amorphous InGaZnO$_4$ quenched at 270 K/ps, O atom (bonded to 2 Ga and 1 Zn; 1.97 Å from the defect) at interstitial H (charge -1; as a hydroxyl; nearest metals Zn at 2.4 Å, Ga at 2.4 Å, Ga at 2.5 Å, In at 2.7 Å and Zn at 2.7 Å)
functional: r2SCAN
remark: not checked against measurements; a learned potential made the glass; the structure isn't a minimum in HSE06; it may ionize in a larger cell; metals trap two of the electrons, and in HSE06 such forms are almost never as stable as charge +1; without the cell's charged background, about 0.2 eV higher per unit of positive charge; with the core hole its sign may differ
initial-state O 1s binding energy relative to the average for oxygen in the defect-free film: 0.25 eV
initial-state O 1s core-level binding energy shift relative to the same atom in the defect-free structure: -0.16 eV

Ru (space group P6$_3$/mmc), Li substituting for Ru at the I2 intrinsic stacking fault on (0001)
functional: r2SCAN
lithium Bader net charge at the nearest site to the fault plane: 0.84 e
d$_{NN}$(Li), site closest to fault plane: 2.7 angstrom
Bader charge of Li far from the fault: 0.83 e
nearest-neighbor distance of Li far from the fault: 2.653 angstrom
V$_{rel}$ (far from the fault): -1.2 Å3

α-cristobalite SiO$_2$(101) slab bearing 4.9 single silanols (≡Si-OH) per square nanometer of surface, band of the antisymmetric C-H stretch of CH3 bonded to Si (2 modes per cell) at the reacting site after the step O-H* + SiMe2(NMe2)2 → O-SiMe(NMe2)2* + CH4, 1.6 nm² cell
functional: PBEsol
remark: such values missed their lab check in r2SCAN+rVV10; the product may have lower forms
ω$_{harm}$ (intensity-weighted mean): 3035 1/cm

hydrogenated a-SiCN containing 39 atom % H (Si$_{36}$N$_{22}$C$_{28}$H$_{54}$ supercell), reaction Si-N + NH3 → Si-NH2 + H-N of one molecule with one Si-N bond, at one 1.77 Å bond picked for a low transition state, with the attacked Si bonded to 3 N and 1 C, and the leaving N to 3 Si at angles of 118° and 122° to the bond
functional: r2SCAN on r2SCAN+rVV10 geometries
remark: the same calculation in r2SCAN+rVV10 missed its lab check on reaction energies; the glass is a bond-switching model
E(product) − E(empty glass) − E(free molecule): -0.28 eV

polar orthorhombic Hf$_{0.5}$Zr$_{0.5}$O$_2$ (space group Pca2_1) with 3.12% of the cations replaced by Ta and 1.56% of the anions replaced by N, stress-free, one quasi-random Zr16Hf15TaO63N cell, uniform polarization reversal with oxygen crossing the cation planes, through Pbcm
functional: r2SCAN+rVV10
remark: this method missed its lab check; real films switch at far lower fields
intrinsic switching field from the maximum slope of the energy path, forward: 16.0 MV/cm
intrinsic coercive field from the maximum slope of the switching path, backward: 15.7 MV/cm

N$_2$H$_4$* → 2 NH$_2$* on Cl-precovered Mo(110) (8.9 Cl/nm²), 1.12 nm² cell
functional: harmonic transition-state theory on r2SCAN+rVV10//rev-vdW-DF2
remark: the same calculation in rev-vdW-DF2 missed its lab check on clean surfaces' barriers; the layer rearranges into a higher form than its reference, and a lower one may exist; any barrier to entering the layer is left out
log10(s$_r$) at 300 °C, with s$_r$ the reactive sticking coefficient without blocking by the layer: -6.9

benzotriazole adsorbed on Si(111), with one H on each top Si atom, coverage 0.87 per nm², intact
functional: HSE06-D3//r2SCAN+rVV10
remark: not checked against measurements
ΔE$_{ads}$ (negative means binding): -0.54 eV

IrO2 (space group P42/mnm), F migration by the interstitial mechanism, in the fastest direction, along [001], under 1 bar each of HF and H2, as if the solution stayed dilute and no compound formed
functional: RPBE + harmonic transition-state theory on rescaled r2SCAN geometries and vibrations
remark: not checked against measurements
log₁₀ of the permeability Φ (atoms m⁻¹ s⁻¹) at 100 °C: -53.6
log₁₀ of the permeability Φ (atoms m⁻¹ s⁻¹) at 400 °C: -21.7
log₁₀ of the permeability Φ (atoms m⁻¹ s⁻¹) at 800 °C: -6.8

formation of MoO(HCl)NCl* from MoO(NH)Cl$_2$* on the Mo/N-terminated (001) surface of β-Mo$_2$N
functional: r2SCAN+rVV10//rev-vdW-DF2
remark: this method puts whole depositions too far uphill; a bond is so stretched that an adsorbate may be little more than its pieces
Δ$_r$E for separately adsorbed species: 2.23 eV

surface reaction Al(CH$_3$)$_2$ClI(a) → Al(CH$_3$)$_2$Cl(a) + I(a) on the Al termination of θ-CuAl$_2$(001) in the presence of preadsorbed Cl (8.2 atoms per nm²), 1.46 nm² cell
functional: optB88-vdW//rev-vdW-DF2
remark: this method puts whole depositions too far uphill; the surface itself rearranges; the layer rearranges into a higher form than its reference, and a lower one may exist
Δ$_r$E for separately adsorbed species: 0.05 eV

Dy-doped tetragonal (P42/nmc) Hf$_{0.5}$Zr$_{0.5}$O$_2$ with Dy on 6.25% of cation sites and compensating vacancies on 1.56% of O sites, stress-free, one quasi-random Hf15Zr15Dy2O63 cell
functional: r2SCAN
remark: the same calculation in r2SCAN+rVV10 missed its lab check
direction-averaged clamped-strain static permittivity: 60.6
minimum principal static dielectric constant (clamped, constant strain): 20.6
intermediate principal static dielectric constant at constant strain: 68.6
maximum principal value of the clamped static dielectric tensor (constant strain): 92.6

the gas-phase dissociative ionization e⁻ + CrO2Me2 → CrO2Me + CH3⁺ + 2 e⁻
functional: r2SCAN-D4//ωB97X-D3(BJ)
remark: not checked against measurements; the double hybrid and the other functionals disagree
0 K thermochemical limit for the reaction: 12.58 eV

Re substituting for Se in free-standing monolayer 2H-WSe$_2$
functional: rev-vdW-DF2
remark: such values missed their lab check
charge-state transition level (1+/0) referenced to the VBM: 0.09 eV
charge-state transition level (1+/0) under the CBM: 1.51 eV
defect level ε(+1/0) with respect to the vacuum level: -5.22 eV
charge-state transition level (0/1-) referenced to the VBM: 1.30 eV
charge-state transition level (0/1-) under the CBM: 0.30 eV
defect level ε(0/-1) with respect to the vacuum level: -4.02 eV

gaseous Cr2F4O4 in the saturated vapor over solid CrO2F2, layered structure, space group P21/c, 4 formula units per primitive cell
functional: r2SCAN-D4//rev-vdW-DF2
remark: the same calculation in rev-vdW-DF2 missed its lab check on differences between like compounds; melting and decomposition are ignored; the volume may be wrong, to judge by measurements; the crystal's bond lengths may be wrong, to judge by measurements
vapor mole fraction y$_i$ at P$_{sat}$ = 1 Torr: 8.3e-22

amorphous In-Ga oxide (In:Ga = 1:1), O atom (bonded to 3 Ga; 3.86 Å from the defect) at interstitial H (charge +1; as a hydroxyl; nearest metals Ga at 2.5 Å, Ga at 2.7 Å, In at 2.7 Å, In at 2.7 Å and Ga at 2.8 Å)
functional: HSE06 on r2SCAN geometries
remark: such values missed their lab check; a learned potential made the glass
¹⁷O NMR quadrupolar coupling parameter C_Q: 6.79 MHz

formation of the InH$_2$⁺/NH$_2$⁻ ion pair in electron collisions with free InH$_2$(NH$_2$) molecules
functional: r2SCAN-D4//ωB97X-D3(BJ)
remark: not checked against measurements
0 K thermochemical limit for the reaction: 9.34 eV